{"formula": "Ta2Te3", "case": "two-dimensional (2D) nanosheet", "xc": "MS-PBEl", "electron work function [eV]": 4.3}
{"formula": "Cu3Au-type TiIr3(111) surface", "case": "11.1 Å slab", "xc": "HSE", "DOS near E_F (about ±0.2 eV) [states/eV per atom]": 0.557}
{"formula": "ZrNb5Mo10", "sg": "Imma", "case": "middle pair", "xc": "HSE", "remark": "doubtful: it includes the strain energy of another functional's geometry", "E_int of the pair (< 0 for attraction) [eV]": 0.029}
{"formula": "ordered Hg0.4Zn0.6Te(010) surface", "sg": "No. 8", "case": "4.4 Å slab", "xc": "SevenNet-l3i5 (machine-learned potential)", "surface energy [J/m2]": 0.1}
{"formula": "Sc4Pd2AuGa(10-10) surface", "sg": "No. 166", "case": "6.7 Å slab", "xc": "MS1", "theoretical band-gap energy [eV]": 0.0}
{"formula": "L12 TiRh3", "case": "Mo(Ti) center, 1/8 substitution", "xc": "optPBE-vdW", "DOS near E_F (about ±0.4 eV) [states/eV per atom]": 0.863}
{"formula": "CoNi3Cu2(11-20) surface", "sg": "No. 156", "case": "7.4 Å slab", "xc": "HISS", "theoretical band-gap energy [eV]": 0.0}
{"formula": "WAlN2", "sg": "P3m1", "case": "neutral Al vacancy (site 1 of 2), 32-atom cell", "xc": "HSE", "DOS near E_F (about ±0.4 eV) [states/eV per atom]": 0.211}
{"formula": "V2CSn MAX phase", "sg": "P63/mmc", "case": "(11-20) surface, 6.2 Å film", "xc": "HSE", "DOS near E_F (about ±0.2 eV) [states/eV per atom]": 0.461}
{"formula": "Fe3Co2Pt4Ni(110) surface", "sg": "No. 25", "case": "6.4 Å slab", "xc": "HSE", "electron work function [eV]": 4.8}
{"formula": "TiAg4", "sg": "No. 71", "xc": "r²SCAN", "mass density [g/cm³]": 9.381, "mean distance to the closest neighbouring atom [Å]": 2.838, "mean interatomic distance between titanium and its 12 nearest neighbouring atoms [Å]": 2.874}
{"formula": "BaSrRhGe", "sg": "R3m", "xc": "r2SCAN+SOC", "remark": "doubtful", "mean Fermi speed [10⁵ m/s]": 2.342}
{"formula": "Hf2Se3", "sg": "C2/c", "case": "(010) surface, 22.3 Å film", "xc": "GGA-PBEsol", "electron work function [eV]": 4.1}
{"formula": "FrInO2(110) surface", "sg": "No. 122", "case": "15.7 Å slab", "xc": "HISS", "theoretical lowest direct bandgap [eV]": 3.512}
{"formula": "CoCu5Sn6", "sg": "R-3", "case": "(11-20) surface, 3.5 Å film", "xc": "PET-OMat-S (machine-learned potential)", "surface energy [J/m2]": 0.7}
{"formula": "HfZnAl2", "sg": "No. 123", "xc": "WC", "DOS near E_F (about ±0.4 eV) [states/eV per atom]": 0.259}
{"formula": "cubic perovskite PrAlO3", "xc": "HSE", "maximum atom-resolved spin moment [μ_B]": 1.899}
{"formula": "Ca4Cu", "sg": "No. 221", "case": "Pd(Cu) center, 1/8 substitution", "xc": "r2SCAN+SOC", "DOS near E_F (about ±0.4 eV) [states/eV per atom]": 0.924}
{"formula": "ε-GaSe", "case": "Pb(Se) center (site 2 of 2), 1/16 substitution", "xc": "optB88-vdW", "remark": "doubtful: it includes the strain energy of another functional's geometry", "substitution energy [eV]": 2.5}
{"formula": "Ni3Sn2", "sg": "No. 12", "case": "As(Sn) center (6-fold site), 1/12 substitution", "xc": "AM05", "DOS near E_F (about ±0.4 eV) [states/eV per atom]": 0.570}
{"formula": "Ti2Fe3Pt4", "sg": "No. 12", "xc": "HSE", "magnetic moment [μB per atom]": 1.0}
{"formula": "LiSnBr3", "case": "sheet", "xc": "r2SCAN+D3(BJ)", "electron affinity [eV]": 3.5}
{"formula": "CaPt4Al6", "sg": "P-6m2", "case": "neutral Al-on-Ca antisite, 66-atom cell, from the pure elements", "xc": "BEEF-vdW", "remark": "doubtful: it includes the strain energy of another functional's geometry", "defect formation energy [eV]": 2.5}
{"formula": "Hf2AsP", "sg": "R3m", "case": "(11-20) surface, 10.9 Å film", "xc": "GGA-PBEsol", "electron work function [eV]": 4.0}
{"formula": "Au2Cu2Sn", "sg": "No. 127", "case": "Al(Sn) center, 1/6 substitution", "xc": "GGA-PBEsol", "substitution energy [eV]": -0.3}
{"formula": "FrScSe2", "sg": "No. 194", "xc": "GGA-PBEsol", "volume [A^3/atom]": 29}
{"formula": "ZnSe", "sg": "R3m", "case": "(11-20) surface, 6.0 Å film", "lab value": "ZnSe (F-43m): surface energy = 0.6 J/m² ((110) face, fracture energy, fracture experiments)", "xc": "PET-OMat-S+D3(BJ) (machine-learned potential)", "surface energy [J/m2]": 0.5}
{"formula": "Ti4AgZn", "sg": "P4/mmm", "case": "(110) surface, 6.2 Å film", "xc": "BEEF-vdW", "electron work function [eV]": 4.3}
{"formula": "Hf2ZrNi4As4", "sg": "I-42m", "xc": "r2SCAN+rVV10", "volume [A^3/atom]": 17}
{"formula": "RhTeBr", "case": "two-dimensional (2D) nanosheet", "xc": "GGA-PBEsol", "electron affinity [eV]": 4.3}
{"formula": "In2AlN3", "sg": "No. 186", "xc": "HSE", "theoretical width of the largest electronic gap close to E_F [eV]": 1.552, "theoretical energy of the lowest unoccupied state relative to the highest occupied state [eV]": 1.552}
{"formula": "Li4Pt3Si", "sg": "No. 155", "case": "As(Si) center, 1/4 substitution", "xc": "r²SCAN", "lattice constant a [Å]": 6.949, "lattice constant c [Å]": 16.37, "average distance from the impurity site to the 10 nearest atoms [Å]": 2.607, "volume change per atom [%]": 1.073}